r²SCAN+rVV10 run on Pd(111) slab, initially bare, with Br surface coverage of 7.6 atoms per square nanometre, 0.79 nm² cell (remark: a rebuilt layer, which a real surface needn't reach; from a provisional projection; its electronic state is in doubt; r2SCAN+rVV10's magnetism here may be an artefact) finished: mean ICOHP of the intact back bonds to Pd before the modification (lifted surface Pd bonded to 4 Br of the added atoms) = -0.96 eV, mean ICOHP of the intact back bonds to Pd after the modification (lifted surface Pd bonded to 4 Br of the added atoms) = -0.13 eV